Simulation summary

Formula & Symmetry & System & Theory & Result \\
\hline
Cu2ZnSiSSe3 & P1 & - & HSE & volumetric mass density 4.913 g/cm³; mean NN distance 2.273 Å \\
IrLaH$_{6}$ & R$\bar{3}$m & - & GGA-PBEsol & volumetric mass density 7.804 g/cm³; mean NN distance 1.773 Å; unit-cell parameter a 4.622 Å; lattice parameter c 11.63 Å; average Ir-site bond length (6 nearest neighbors) 1.664 Å \\
AuIrZr$_{2}$ & Pmc2$_{1}$ & - & r²SCAN & volumetric mass density 12.21 g/cm³; mean NN distance 2.739 Å; unit-cell parameter a 4.403 Å; unit cell dimension b 5.570 Å; lattice parameter c 6.339 Å; average Ir-site bond length (11 nearest neighbors) 2.937 Å \\
Rh5Cu4 & I4/mmm & - & r²SCAN & volumetric mass density 10.95 g/cm³; mean NN distance 2.618 Å; unit-cell parameter a 7.895 Å; lattice parameter c 3.739 Å; average Cu-site bond length (12 nearest neighbors) 2.634 Å \\
Ta$_{2}$SnS$_{2}$Se$_{4}$ & P3m1 & - & r2SCAN+D3(BJ) & volumetric mass density 6.892 g/cm³; mean NN distance 2.595 Å; unit-cell parameter a 3.490 Å; lattice parameter c 19.66 Å; average Sn-site bond length (6 nearest neighbors) 2.580 Å \\
Co$_{8}$Ru$_{4}$W$_{2}$NbTi & I4mm & - & r²SCAN & volumetric mass density 11.61 g/cm³; mean NN distance 2.535 Å; unit-cell parameter a 5.208 Å; lattice parameter c 14.60 Å; average Ti-site bond length (12 nearest neighbors) 2.605 Å \\
Ba2Cu2Cd2Te5 & P1 & P1 order with 59% unlike pairs & GGA-PBEsol & volumetric mass density 6.293 g/cm³; mean NN distance 2.773 Å; unit-cell parameter a 7.635 Å; unit cell dimension b 9.114 Å; lattice parameter c 10.88 Å \\
AlGaFe$_{4}$N$_{2}$ & P$\bar{6}$m2 & - & GGA-PBEsol & volumetric mass density 7.088 g/cm³; mean NN distance 2.061 Å; unit-cell parameter a 2.831 Å; lattice parameter c 11.75 Å; average Fe-site bond length (3 nearest neighbors) 1.897 Å \\
C$_{6}$H$_{14}$Cl$_{4}$CoSb$_{2}$ & P2$_{1}$/c & - & r2SCAN+D3(BJ) & volumetric mass density 2.553 g/cm³; mean NN distance 1.391 Å; unit-cell parameter a 10.03 Å; unit cell dimension b 7.160 Å; lattice parameter c 19.27 Å; lattice angle β of the conventional cell 94.23 deg \\
RuHf$_{3}$Pb$_{4}$O$_{12}$ & P4/mmm & - & r²SCAN & volumetric mass density 10.14 g/cm³; mean NN distance 2.192 Å; unit-cell parameter a 4.077 Å; lattice parameter c 16.33 Å; average Pb-site bond length (12 nearest neighbors) 2.884 Å \\
Cu$_{3}$Co$_{4}$ & I4/mmm & - & r²SCAN & volumetric mass density 9.050 g/cm³; mean NN distance 2.466 Å; unit-cell parameter a 2.508 Å; lattice parameter c 24.88 Å; average Cu-site bond length (12 nearest neighbors) 2.529 Å \\
NiRu$_{4}$Co$_{5}$ & P3m1 & - & GGA-PBEsol & volumetric mass density 10.78 g/cm³; mean NN distance 2.475 Å; unit-cell parameter a 2.595 Å; lattice parameter c 20.02 Å; average Ru-site bond length (12 nearest neighbors) 2.567 Å \\
Ta4VW & Pmma & - & r²SCAN & volumetric mass density 15.67 g/cm³; mean NN distance 2.764 Å; unit-cell parameter a 6.463 Å; unit cell dimension b 3.229 Å; lattice parameter c 9.736 Å \\
MgZn3S4 & P-43m & - & HSE & volumetric mass density 3.509 g/cm³; mean NN distance 2.367 Å; unit-cell parameter a 5.485 Å; average S-site bond length (4 nearest neighbors) 2.376 Å \\
PbSiTeO$_{6}$ & P$\bar{6}$c2 & - & r²SCAN & volumetric mass density 6.479 g/cm³; mean NN distance 1.901 Å; unit-cell parameter a 4.966 Å; lattice parameter c 11.01 Å; average Si-site bond length (6 nearest neighbors) 1.803 Å \\
Pd$_{2}$SnSeS$_{2}$ & C2/m & - & GGA-PBEsol & volumetric mass density 6.818 g/cm³; mean NN distance 2.456 Å; unit-cell parameter a 13.06 Å; unit cell dimension b 7.069 Å; lattice parameter c 5.008 Å; lattice angle β of the conventional cell 91.36 deg \\